* MoN (molybdenum nitride) (Pnma, orthorhombic), tin interstitial migration, axes b < c < a: r²SCAN (remark: not checked against measurements; the perfect host can distort, which makes this less sure) diffusion barrier along [010] 2.85 eV, migration energy for three-dimensional diffusion 3.22 eV, transition-state solution energy of Sn, highest saddle, vs. elemental bulk Sn 14.32 eV
* ZrSi2 (zirconium silicide) (Cmcm, orthorhombic), zinc interstitial migration, axes c < a < b: r²SCAN (remark: not checked against measurements) activation energy for migration within the (010) plane 1.53 eV, upper bound on the migration barrier for three-dimensional diffusion 4.30 eV, transition-state solution energy of Zn, highest saddle, vs. elemental bulk Zn 3.57 eV
* transport of a substitutional P atom with an accompanying vacancy on the Ni sublattice along the Σ3 (112)[1-10] symmetric tilt grain boundary of CsCl-prototype NiAl: r²SCAN (remark: not checked against measurements; a path might leave an antisite behind; a lower path may exist) migration energy barrier in the [11-1] direction 2.87 eV
* θ-Al2O3 (C2/m, monoclinic), lanthanum interstitial migration, path: the lowest for long-range travel along one line, charge +3: PBEsol (remark: not checked against measurements) activation energy for migration 1.50 eV
* diffusion of the pair of substitutional Ag and a vacancy on Al sites along the Σ3 (111)[1-10] symmetric tilt grain boundary in CsCl-type IrAl: r²SCAN (remark: not checked against measurements) migration energy barrier in the [1-10] direction 1.90 eV, migration energy barrier in the [11-2] direction 1.90 eV, lowest-direction migration energy relative to bulk -0.90 eV, migration barrier in the easiest direction minus the bulk's, plus the segregation energy 0.21 eV
* diffusion of the interstitial O in bulk tetragonal MoSi2: RPBE (remark: the same calculation in r2SCAN missed its lab check) diffusion barrier 0.82 eV
* V2AlC (vanadium aluminum carbide) (P6_3/mmc, hexagonal), antimony diffusion by exchange with a vacancy, on Al's site, paired with a vacancy of Al: PBEsol on r²SCAN geometries (remark: not checked against measurements; activation energies built on it missed their lab check) activation energy for migration within the (001) plane 0.88 eV, maximum saddle-point energy of the dopant-moving jumps, with the lowest dopant–vacancy pair as zero 0.58 eV
* TaC (tantalum carbide) (Fm-3m, cubic), gallium interstitial migration: RPBE on r²SCAN geometries (remark: not checked against measurements) migration energy for three-dimensional diffusion 2.62 eV, transition-state solution energy of Ga, highest saddle, vs. elemental bulk Ga 11.37 eV, energy of the true interstitial relative to the lowest-energy configuration, in which it occupies a host site 0.51 eV, E_m for the direct interstitial mechanism, solute never residing on a host site 2.11 eV
* diffusion of the N self-interstitial along the Σ5 (210)[001] symmetric tilt grain boundary in rock-salt TiN: PBEsol (remark: not checked against measurements) migration energy barrier in the [001] direction 0.31 eV, migration energy barrier in the [1-20] direction 1.39 eV, lowest-direction migration energy relative to bulk -0.46 eV, migration barrier in the easiest direction minus the bulk's, plus the segregation energy -4.31 eV
* Ti3SiC2 (P6_3/mmc, hexagonal), magnesium diffusion by exchange with a vacancy, on Si's site, paired with a vacancy of Si: optB86b-vdW on r²SCAN geometries (remark: not checked against measurements; activation energies built on it missed their lab check) activation energy for migration within the (001) plane 1.08 eV, maximum saddle-point energy of the dopant-moving jumps, with the lowest dopant–vacancy pair as zero 1.08 eV
* W (Im-3m), La migration by the vacancy mechanism, on W's site, paired with a vacancy of W: RPBE on r²SCAN geometries (remark: not checked against measurements) migration energy for three-dimensional diffusion 2.70 eV, maximum saddle-point energy of the dopant-moving jumps, with the lowest dopant–vacancy pair as zero 2.70 eV
* in-plane diffusion of the H interstitial within the (131) twin boundary in C54 TiSi2, with a the shortest axis and c the longest: r²SCAN (remark: not checked against measurements) migration energy barrier in the [10-1] direction 0.77 eV, activation energy for in-plane migration normal to [10-1] 0.78 eV, lowest-direction migration energy relative to bulk 0.38 eV, migration barrier in the easiest direction minus the bulk's, plus the segregation energy 0.10 eV
* c-BN, sulfur interstitial migration, path: the lowest for long-range travel, charge +2: r²SCAN (remark: a change of spin could lower the barrier; not checked against measurements) activation energy for migration 4.87 eV
* diffusion of the pair of substitutional Mo and a vacancy on Al sites in bulk L12 Al3Sc: RPBE (remark: not checked against measurements) diffusion barrier 1.91 eV
* Ni2Si (nickel silicide) (Pnma, orthorhombic), indium interstitial migration, axes b < a < c: optB86b-vdW on r²SCAN geometries (remark: not checked against measurements) diffusion barrier along [010] 1.68 eV, migration energy for three-dimensional diffusion 1.82 eV, transition-state solution energy of In, highest saddle, vs. elemental bulk In 6.52 eV
* MoP (molybdenum phosphide) (P-6m2, hexagonal), germanium diffusion by exchange with a vacancy, on P's site, paired with a vacancy of P: RPBE on r²SCAN geometries (remark: not checked against measurements; activation energies built on it missed their lab check) activation energy for migration within the (001) plane 1.80 eV, upper bound on the migration barrier for three-dimensional diffusion 3.86 eV, maximum saddle-point energy of the dopant-moving jumps, with the lowest dopant–vacancy pair as zero 1.70 eV
* RuTi (Pm-3m), Si migration by the vacancy mechanism, on Ti's site, paired with a vacancy of Ti: r²SCAN (remark: not checked against measurements; an upper bound; activation energies built on it missed their lab check) migration energy for three-dimensional diffusion 2.71 eV, maximum saddle-point energy of the dopant-moving jumps, with the lowest dopant–vacancy pair as zero 1.83 eV
* NiSi2 (nickel silicide) (Fm-3m, cubic), beryllium diffusion by exchange with a vacancy, on Si's site, paired with a vacancy of Si: RPBE on r²SCAN geometries (remark: not checked against measurements; an upper bound; activation energies built on it missed their lab check) migration energy for three-dimensional diffusion 1.34 eV, maximum saddle-point energy of the dopant-moving jumps, with the lowest dopant–vacancy pair as zero 1.26 eV
* Al (Fm-3m), Os migration by the vacancy mechanism, on Al's site, paired with a vacancy of Al: optB86b-vdW on r²SCAN geometries (remark: not checked against measurements) migration energy for three-dimensional diffusion 1.96 eV, maximum saddle-point energy of the dopant-moving jumps, with the lowest dopant–vacancy pair as zero 1.96 eV, vacancy–solute binding energy, positive for attraction -0.05 eV
* ZrB2 (zirconium boride) (P6/mmm, hexagonal), lanthanum diffusion by exchange with a vacancy, on Zr's site, paired with a vacancy of Zr: optB86b-vdW on r²SCAN geometries (remark: not checked against measurements; activation energies built on it missed their lab check) activation energy for migration within the (001) plane 5.77 eV, upper bound on the migration barrier for three-dimensional diffusion 9.06 eV, maximum saddle-point energy of the dopant-moving jumps, with the lowest dopant–vacancy pair as zero 3.17 eV
* MgO (magnesium oxide), fluorine–vacancy pair moving on the oxygen sublattice, path: the lowest for long-range travel, charge +3: PBEsol (remark: the pair may not be bound; not checked against measurements) activation energy for migration 1.52 eV, migration volume ΔV_m = ∂E_m/∂P 5.9 Å3, minimum ∂E_m/∂ε_biax over orientations, (001) plane, tensile strain positive -83 meV/%, maximum ∂E_m/∂ε_biax over orientations, (001) plane, tensile strain positive -75 meV/%, minimum strain derivative of the migration barrier over orientations, uniaxial stress along [110] (tensile strain positive) -112 meV/%, largest (most positive) strain coefficient of the migration energy among orientations, under uniaxial tension along [110] 42 meV/%
* Ti2AlC (titanium aluminum carbide) (P6_3/mmc, hexagonal), indium interstitial migration: r²SCAN (remark: not checked against measurements) activation energy for migration within the (001) plane 0.78 eV, upper bound on the migration barrier for three-dimensional diffusion 9.51 eV, transition-state solution energy of In, highest saddle, vs. elemental bulk In 1.58 eV
* Mo2N (molybdenum nitride) (I4_1/amd, tetragonal), rhenium interstitial migration: r²SCAN (remark: not checked against measurements; the host's order may not be its lowest; the perfect host can distort, which makes this less sure; the ideal crystal is unstable in this method; a lower, disordered structure isn't counted) migration energy for three-dimensional diffusion 0.81 eV, transition-state solution energy of Re, highest saddle, vs. elemental bulk Re 7.38 eV
* zinc blende ZnS, gallium–vacancy pair moving on the zinc sublattice, path: the lowest for long-range travel, charge -1: HSE06 (remark: not checked against measurements) activation energy for migration 1.68 eV, migration volume ΔV_m = ∂E_m/∂P -5.5 Å3, minimum ∂E_m/∂ε_biax over orientations, (001) plane, tensile strain positive -30 meV/%, maximum ∂E_m/∂ε_biax over orientations, (001) plane, tensile strain positive 124 meV/%, minimum strain derivative of the migration barrier over orientations, uniaxial stress along [110] (tensile strain positive) -15 meV/%, largest (most positive) strain coefficient of the migration energy among orientations, under uniaxial tension along [110] 74 meV/%